Formula, Symmetry, System, Theory, Remark, Result
CuScLu2O6, P-1, -, MACE-MPA-0+D3(BJ) (machine-learned potential), -, bulk modulus 173 GPa
Al6NiCo3Ru2, Pmmm, "neutral V_Al defect (next to 6 Al, 4 Co and 4 Ru), 24-atom host supercell", DFT (r2SCAN), -, density of states within about 0.4 eV of the Fermi energy 0.592 states/eV per atom
PdAuCuSn2, P3m1, "(11-20) surface, 6.6 Å film", MACE-MPA-0 (machine-learned potential), -, surface energy per unit area 0.63 J/m²
CuCs2BrCl6(100), I4/mmm, 11.2-Å-thick slab, DFT (LDA), -, calculated bandgap 0.31 eV
Al4GaP4As(010), Cm, 7.8-Å-thick slab, HSEsol, doubtful: it includes the strain energy of another functional's geometry, surface energy per unit area 0.98 J/m²
InCo4Se8, F-43m, "neutral V_Co defect, 26-atom host supercell", PBEsol+DMFT, -, largest screened d-shell local moment in the paramagnetic phase 0.130 μ_B; largest instantaneous d-shell magnetic moment 1.385 μ_B
Al2AgTi, P4mm, "neutral V_Ag defect, 32-atom host supercell", DFT (PBEsol), -, density of states within about 0.4 eV of the Fermi energy 0.573 states/eV per atom
PtGeSe, Pca21, -, DFT (LDA), -, calculated bandgap 0.37 eV
MnSr3N3(0001), P63/m, 5.2-Å-thick slab, DFT (PBEsol), -, mean NN distance 2.063 angstrom; slab thickness d between the centres of the outermost atoms 2.657 angstrom; shortest interatomic distance 1.687 angstrom
Ni3Si, I4/mmm, "(100) surface, 3.5 Å film", DFT (PBEsol), -, electron work function 4.82 eV
GaIn7Se8, -, "neutral V_In defect (site 3 of 3) in a sheet, 32-atom host supercell", sX-LDA, doubtful, net spin magnetic moment per cell 0.000 μ_B; highest spin moment of any atom 0.000 μ_B
MgHg3Te4, R3m, "(11-20) surface, 9.2 Å film", DFT (r2SCAN), -, mean NN distance 2.762 angstrom; slab thickness d between the centres of the outermost atoms 7.594 angstrom; shortest interatomic distance 2.752 angstrom
Au2NiLa2(010), C2/m, 8.0-Å-thick slab, r2SCAN+rVV10, -, electron work function 3.29 eV
ZrLa6O12, R-3, "neutral La_i defect, 38-atom host supercell", SG4, -, density of states within about 0.4 eV of the Fermi energy 0.753 states/eV per atom
TaP (tantalum monophosphide), I41md, "Mn_Ta defect, 5.56% Mn substitution", DFT (PBEsol), "doubtful: the moment doesn't fit the electron count, so bands are partly filled on this k-mesh", net spin magnetic moment per cell 1.32 μ_B; highest spin moment of any atom 1.345 μ_B
YBa2S3, -, "slab model of the (010) surface, thickness ≈ 13 Å, indices referred to the ordered cell", DFT (r2SCAN), -, electron work function 2.32 eV